CHGNet 0.3.0 (machine-learned potential) gives orthorhombic NbSrO3 (+2.4% shear strain between [010] and [100]) an energy relative to the unstrained cell of 0.980 meV/atom and a shear stress of 0.937 GPa. PET-OMat-S (machine-learned potential) gives ordered Ta0.4Nb0.6N (No. 187) (-2.25% biaxial strain in the (0001) plane) an energy relative to the unstrained cell of 27.52 meV/atom and a mean in-plane stress, positive in tension of -18.20 GPa.